Simulation summary

Hf2TaNbC4 [R-3m], neutral vacant Hf site, supercell of 32 atoms; r2SCAN; average outward breathing displacement of the defect's nearest neighbours 0.065 Å; maximum atomic displacement in the host lattice 0.081 Å
SiO2 [Ibam], Cd replacing Si (site 2 of 2), Cd doping level: 8.33%; r2SCAN; cell parameter a 5.018 Å; unit cell dimension b 10.71 Å; c 9.092 Å; mean distance between the dopant and its 4 nearest neighbours 2.094 Å; ΔV_atom/V_atom 5.048 %
W3Mo2Ni [Amm2], (010) surface, 6.4 Å film; HSE06 (remark: doubtful: it includes the strain energy of another functional's geometry); surface energy γ 3.3 J m-2
BaRuSbO6 [P312], neutral Ru interstitial, 27-atom cell, from the pure elements; r2SCAN; formation energy E_f 2.4 eV
Mg4La2PdPt [Amm2]; r2SCAN; polycrystalline transverse sound velocity 2.154 km/s; ΘD (elastic) 249.7 K
Hf5Se4 [I4/m]; r2SCAN; heat of formation -1.1 eV per atom
VWGeSi3 [P4mm]; HSE06 (remark: doubtful: it includes the strain energy of another functional's geometry); heat of formation -0.3 eV per atom
ZnAl [P4/mmm]; SevenNet-l3i5 (machine-learned potential); heat of formation 0.0 eV per atom
Sc2Zr2Ag [I4/mmm]; LDA; density of electronic states g(E) within roughly 0.2 eV on either side of the Fermi level 1.252 states/eV per atom
Y2AsSb [R-3m], Pb substituting for Y, 1 in 14; r2SCAN; cell parameter a 4.255 Å; c 21.10 Å; mean distance between the dopant and its 6 nearest neighbours 3.120 Å; ΔV_atom/V_atom 1.363 %
HfTaGe [I4/mmm]; WC; theoretical band-gap energy 0.0 eV
Ce5Fe2B6 [R-3m]; HSE06; density of electronic states g(E) within roughly 0.4 eV on either side of the Fermi level 0.554 states/eV per atom